Calculated properties

aqueous [Pt(NH3)4]²⁺ (square planar, singlet) was studied in ωB97M-V/SMD//B3LYP-D4 with no outer waters, where its Pt IAO atomic charge equals 0.76 e, its average net charge per ammonia ligand from IAO population analysis equals 0.31 e and its most positive H atomic charge (IAO) equals 0.354 e.

Within ωB97M-V/SMD//B3LYP-D4 with no outer waters, the aqueous [Pt(C2H4NO2)(H2O)2]⁺ ion (square planar, singlet, ligand bound by 1 amine N and 1 carboxyl O; ligand, in any protonation state: glycinate) is found to have a Pt IAO atomic charge of 0.87 e, an intrinsic atomic orbital charge on the glycinate ligand of -0.30 e, a mean IAO partial charge on the H₂O ligands of 0.21 e and a most positive H atomic charge (IAO) of 0.453 e.

aqueous [Pt(H2O)4]²⁺ (square planar, singlet) was studied in ωB97M-V/SMD//B3LYP-D4 with no outer waters, where its Pt IAO atomic charge equals 0.98 e, its mean IAO partial charge on the H₂O ligands equals 0.25 e and its most positive H atomic charge (IAO) equals 0.460 e.

Within ωB97M-V/SMD//B3LYP-D4 with no outer waters, aqueous [Pt(C6H5N3)(OH)(H2O)2]⁺ (square planar, singlet, ligand bound by 1 ring N, protonated at ring N; ligand, in any protonation state: benzotriazole) is found to have a Pt IAO atomic charge of 0.87 e, an intrinsic atomic orbital charge on the benzotriazole ligand of 0.30 e, a mean IAO partial charge on the H₂O ligands of 0.20 e, an intrinsic atomic orbital (IAO) charge of the hydroxo ligand of -0.57 e and a most positive H atomic charge (IAO) of 0.450 e.

Within ωB97M-V/SMD//B3LYP-D4 with no outer waters, [Pt(OH)4]2- in aqueous media (square planar, S = 0) is found to have a Pt IAO atomic charge of 0.78 e, a mean IAO charge of the hydroxo ligands of -0.69 e and a most positive H atomic charge (IAO) of 0.364 e.

Within ωB97M-V/SMD//B3LYP-D4 with no outer waters, aqueous [PtCl5(H2O)]⁻ (octahedral, singlet) is found to have a Pt IAO atomic charge of 1.24 e, a mean q_IAO per Cl ligand of -0.49 e, an OH2 ligand group charge from intrinsic atomic orbital analysis of 0.21 e and a most positive H atomic charge (IAO) of 0.445 e.